Simulation summary

gas-phase reaction Ti(tBu)(NMe2)3 → TiH(NMe2)3 + Me2C=CH2 by r2SCAN-D4//PBE0-D3(BJ) (remark: not checked against measurements) → reaction enthalpy at 298 K 93.3 kJ/mol
gas-phase reaction Si(NMe2)4 + HF → SiF(NMe2)3 + HNMe2 by ωB97M(2)//PBE0-D3(BJ) (remark: not checked against measurements) → reaction enthalpy at 298 K -89.6 kJ/mol
gas-phase reaction HfBr4 + H2S → HfBr3(SH) + HBr by r2SCAN-D4//PBE0-D3(BJ) (remark: not checked against measurements) → reaction enthalpy at 298 K 63.2 kJ/mol
the gas-phase reaction MoBr5 + SiH4 → MoHBr4 + SiH3Br by PBE0-D3(BJ) (remark: not checked against measurements) → reaction enthalpy at 298 K -22.2 kJ/mol, reaction entropy at 298 K and 1 bar 20 J/(mol K)